Computed values

Q: What does r²SCAN+rVV10 with HSE06 band edges give for a Pt(100) contact to 1L WSSe (S side down) (remark: this method failed a lab check: a barrier's change between two contacts, against spectra)?
A: The electron Schottky barrier is 0.889 eV and the hole Schottky barrier is 1.04 eV.

Q: What does r²SCAN+rVV10 with HSE06 band edges give for a Ti$_2$CCl$_2$ contact to 1L antimonene (remark: this method failed a lab check: a barrier's change between two contacts, against spectra)?
A: The electron Schottky barrier is 1.01 eV and the hole Schottky barrier is 0.457 eV.

Task: estimate the r²SCAN with HSE06 band edges result for the interface between K and AlP(110) (remark: this method failed a lab check: a barrier's change between two contacts on one III–V crystal; this method failed a lab check: a barrier's change between two nitrides or other such compounds on Si or Ge).
Answer: electron Schottky barrier 0.406 eV and hole Schottky barrier 1.85 eV

Task: estimate the HSE06+SOC result for GaAs0.5625P0.4375/GaAs on GaAs(001).
Answer: conduction band step from GaAs$_{0.5625}$P$_{0.4375}$ to GaAs -0.246 eV, valence band step from GaAs to GaAs$_{0.5625}$P$_{0.4375}$ -0.122 eV, calculated energy gap of GaAs$_{0.5625}$P$_{0.4375}$ 1.67 eV and calculated energy gap of GaAs 1.30 eV

Q: What does r²SCAN+rVV10 give for a TeO$_2$/SnSe$_2$ van der Waals heterostructure?
A: The binding energy E$_b$ is 13.6 meV/Å^2, the van der Waals gap is 3.15 angstrom and the interface dipole Δ is -0.0500 eV.

Task: estimate the r²SCAN+rVV10 result for a tetragonal AlInAs$_2$(100) [zincblende (110)]/zinc-blende AlSb(100) junction.
Answer: minimum interfacial distance 2.40 angstrom and interface dipole Δ -0.746 eV

Q: What does r²SCAN+rVV10 give for Im-3m Nb(110) on Pnnm CrB4(001)?
A: The interface separation energy is 4.80 J/m², the minimum interfacial distance is 2.25 angstrom and the Φ(Nb) − Φ(CrB$_4$) is -0.139 eV.

Q: What does r²SCAN+rVV10 with HSE06 band edges give for tetragonal SrCu$_2$O$_2$(100) with a fcc Pb(110) overlayer (remark: this method failed a lab check: a barrier's change between two metals on one substrate)?
A: The electron Schottky barrier is 1.54 eV and the hole Schottky barrier is 1.56 eV.

Q: What does r²SCAN+rVV10 give for a rhombohedral RbYS$_2$(10$\bar{1}$4)/tetragonal AlInAs$_2$(100) [zincblende (110)] junction?
A: The interface separation energy is 0.672 J/m², the minimum interfacial distance is 2.31 angstrom and the interface dipole Δ is -1.66 eV.

Q: What does r²SCAN+rVV10 give for a tetragonal Ti$_4$O$_5$(001)/cubic BaZrO$_3$(100) junction?
A: The minimum interfacial distance is 2.03 angstrom and the interface dipole Δ is -0.414 eV.

Q: What does r²SCAN give for the interface between WZr and amorphous HfO$_2$ (remark: a learned potential made the glass; this method failed a lab check: effective work function on HfO₂)?
A: The Φ$_m$,eff is 3.52 eV.

Q: What does r²SCAN+rVV10 give for a hexagonal NbB$_2$(0001)/monoclinic As$_2$Te$_3$(100) junction?
A: The minimum interfacial distance is 2.61 angstrom and the interface dipole Δ is 0.0238 eV.